Calculated properties

We ran harmonic transition-state theory on optB88-vdW//rev-vdW-DF2 on the reaction Zn(C2H5)2* → Zn(C2H5)* + C2H5* on Ru(0001) precovered with 3.1 Me-amd per nm² (1.59 nm² cell, Me-amd: N,N'-dimethylacetamidinate) (remark: the same calculation in rev-vdW-DF2 missed its lab check on clean surfaces' barriers; any barrier to entering the layer is left out; may be too fast, as any rise to the separated fragments isn't counted) and found that its log10 γ (reaction probability per gas-phase collision with the surface, no blocking by the layer, 300 °C) is -0.4.
When MoO$_{2}$I$_{2}$(ads) → MoOI$_{2}$(ads) + O(ads) on Mo(110) at a CO precoverage of 10.7 nm⁻² (A = 1.12 nm²) is calculated with harmonic transition-state theory on optB88-vdW//rev-vdW-DF2 (remark: the same calculation in rev-vdW-DF2 missed its lab check on clean surfaces' barriers; the saddle has no imaginary mode on a rigid slab; may be too fast, as any rise to the separated fragments isn't counted), the log10 γ (reaction probability per gas-phase collision with the surface, no blocking by the layer, 300 °C) is -1.8.
We ran harmonic transition-state theory on rev-vdW-DF2 on the Rh(hfac)(CO)$_{2}$* → Rh(hfac)(CO)* + CO* step on a rhodium(111) surface precovered with 10.2 silicon atoms per nm² (1.57 nm² cell, hfac: hexafluoroacetylacetonate) (remark: this method missed its lab check on clean surfaces' barriers; the barrier may be too high, as the path starts above the reactants' lowest state; may be too fast, as any rise to the separated fragments isn't counted) and found that its log₁₀ of the surface reaction probability per collision from the gas phase at 300 °C is 0.0.
When the reaction CH3CH2OH* → CH3CH2O* + H* on Ir(111) precovered with 1.9 (MeCp) per nm² (1.61 nm² cell) is calculated with harmonic transition-state theory on optB88-vdW//rev-vdW-DF2 (remark: the same calculation in rev-vdW-DF2 missed its lab check on clean surfaces' barriers; any barrier to entering the layer is left out), the log10 γ (reaction probability per gas-phase collision with the surface, no blocking by the layer, 300 °C) is -2.3.